DFT results

With r2SCAN meta-GGA, we obtain for Pt8PSe7 [R3m] an E_form of -0.3 eV atom⁻¹.

Calculations on Hf2Hg2B3 [R-3m] with r2SCAN meta-GGA yield an E_form of -0.7 eV atom⁻¹.

Calculations on Zr3Ba8Sb4O24 [Pm-3m] with r2SCAN meta-GGA yield an E_form of -2.9 eV atom⁻¹.

With r²SCAN+rVV10, we obtain for LiBSe2 [I-42d] an E_form of -0.7 eV atom⁻¹.

Calculations on Nb2BC [Cmcm] with r2SCAN meta-GGA yield an E_form of -0.7 eV atom⁻¹.

With r2SCAN meta-GGA, we obtain for LaBa3BC25F5 [P3] an E_form of -0.9 eV atom⁻¹.

With DFT (PBEsol), we obtain for the calcium zirconium niobium nitride CaZr20Nb6N27 [Fm-3m] an E_form of -1.8 eV atom⁻¹.

Calculations on Rh2WO6 [P-31m] with DFT (PBEsol) yield an E_form of -1.4 eV atom⁻¹.

With r2SCAN meta-GGA, we obtain for DyMnGa [P-62m] an E_form of -0.5 eV atom⁻¹.

With HSE06 hybrid DFT, we obtain for AlMgLaLiN3 [C2/m] an E_form of -1.0 eV atom⁻¹.

Calculations on AlMn2La2Na2O10 [I4/mmm] with r2SCAN meta-GGA yield an E_form of -2.7 eV atom⁻¹.

Calculations on Rb2Ba3GaTa3O13 [Cmcm] with r²SCAN+rVV10 yield an E_form of -3.1 eV atom⁻¹.

With r2SCAN meta-GGA, we obtain for the yttrium gallium sulfide Y3GaS6 [Cmc2_1] an E_form of -2.0 eV atom⁻¹.

Calculations on the beryllium aluminum oxide Be2Al6O11 [C2/c] with r2SCAN meta-GGA yield an E_form of -3.2 eV atom⁻¹.

With r2SCAN meta-GGA, we obtain for Au3Ti10N9 [P4mm] an E_form of -1.6 eV atom⁻¹.

Calculations on Sc5Hf6N12 [P-3m1] with r2SCAN meta-GGA yield an E_form of -2.0 eV atom⁻¹.

With HSE06 hybrid DFT, we obtain for the manganese gallium oxide MnGa3O6 [P-1] an E_form of -1.9 eV atom⁻¹.

With HSE06 hybrid DFT, we obtain for Cd2I3Br [Cmc21] an E_form of -0.8 eV atom⁻¹.

Calculations on BaZrSn [P4/nmm] with r²SCAN+rVV10 yield an E_form of -0.5 eV atom⁻¹.

With r2SCAN meta-GGA, we obtain for Ca12Si3O16(OH)4 [P21212] an E_form of -2.9 eV atom⁻¹.

Calculations on ReWLaBaN6 [R3] with r2SCAN meta-GGA yield an E_form of -0.8 eV atom⁻¹.

With r²SCAN+rVV10, we obtain for the calcium yttrium hafnium selenide CaY2HfSe6 [C2/m] an E_form of -2.0 eV atom⁻¹.

With r2SCAN meta-GGA, we obtain for the nickel tin phosphide Ni8SnP24 [Pm-3] an E_form of -0.3 eV atom⁻¹.

With r²SCAN+rVV10, we obtain for the bismuth iridium sulfide BiIrS3 [Pnma] an E_form of -0.5 eV atom⁻¹.